When Rb4PI in R-3m is calculated with GGA-PBEsol, the B_0 is 9 GPa.

We ran GGA-PBEsol on Ba₂H₄Pt in I4/mmm, No. 139 and found that its B_0 is 39 GPa.

When N₂Ta₃ in R3̄c, No. 167 is calculated with GGA-PBEsol, the density of states within about 0.2 eV of the Fermi energy is 0.450 states/eV per atom, the polycrystalline shear modulus in the Voigt-Reuss-Hill approximation is 146.6 GPa, the Young's modulus E in the Hill approximation is 381.4 GPa, the elastic tensor component C11 is 519.2 GPa, the elastic tensor component C12 is 202.4 GPa and the elastic tensor component C13 is 238.5 GPa.

We ran GW (G0W0@PBEsol) on PbCdS2 in R-3m and found that its calculated energy band gap is 1.44 eV.

When BaCaSi4 in C2221 is calculated with HSE, the B_0 is 63 GPa.

When GaNaRh in P4/nmm, No. 129 is calculated with HSE, the B_0 is 33 GPa.

We ran GGA-PBEsol on scandium orthotantalate in I4̄m2, No. 119 and found that its birefringence Δn (n_e − n_o) is -0.086.

We ran SG4 on CsRb2P in Fm-3m and found that its hole effective mass m_h* harmonically averaged over directions is 0.827 m0, its polycrystalline shear modulus in the Voigt-Reuss-Hill approximation is 6.82 GPa, its Young's modulus E in the Hill approximation is 17.71 GPa, its elastic tensor component C11 is 19.51 GPa and its elastic tensor component C12 is 12.32 GPa.

We ran HISS on Co₃Fe₂Ga₂Rh in Fmmm, No. 69 and found that its atomic volume is 12.7 Å^3/atom.

We ran OFR2 on Cs₂H₆InNa in Fm3̄m, No. 225 (under 4.5 GPa pressure) and found that its atomic volume is 14.6 Å^3/atom.

We ran r²SCAN-L on AgAuHf₈Rh₂ in I4/mmm, No. 139 (-2% biaxial strain parallel to (110)) and found that its atomic volume is 19.2 Å^3/atom.

When Si3GeSn2 in I-4m2 is calculated with DFT-LDA, the Θ_D (elastic) is 360.5 K.

When CaO₄VZn in Imma, No. 74 is calculated with SOGGA, the density of states within about 0.4 eV of the Fermi energy is 0.333 states/eV per atom, the spin polarization near the Fermi level is 75.26 % and the max. atomic spin moment m_s is 0.882 μB.

We ran GGA-PBEsol on ordered AlP₀.₂Sb₀.₈ in R3m, No. 160 and found that its calculated energy band gap is 0.25 eV.

When Hf₂S₃Sn₂Te₅ in P1, No. 1 is calculated with HSE06+D3(BJ) (remark: doubtful: it includes the strain energy of another functional's geometry), the E_f is -0.74 eV per atom.

We ran GGA-PBEsol on AuF₆K₂Na in Fm3̄m, No. 225 (remark: doubtful: a missing or small moment may come from starting with too little spin, or none) and found that its calculated energy band gap is 0.00 eV.